First-principles data

When solid Rh(C6H8)(C5H4Me) (C6H8 has SMILES C1=CCCC=C1) (molecular crystal, P21/c symmetry, primitive-cell Z = 4, hypothetical structure with the Ir analogue as template) is calculated with r²SCAN-D4//rev-vdW-DF2 (remark: the same calculation in rev-vdW-DF2 missed its lab check on differences between like compounds), the molar enthalpy of sublimation at T = 298 K is 88.8 kJ mol⁻¹. When the sublimation Ag2(C10H19N2)2(s) → Ag2(C10H19N2)2(g) (C10H19N2 has SMILES CC(C)(C)N=C1CCC(C)(C)[N-]1) (P21/c phase, molecular solid, 2 formula units in each primitive cell) is calculated with PBE0-D4//rev-vdW-DF2 (remark: the same calculation in rev-vdW-DF2 missed its lab check on differences between like compounds), the molar enthalpy of sublimation at T = 298 K is 138.9 kJ mol⁻¹.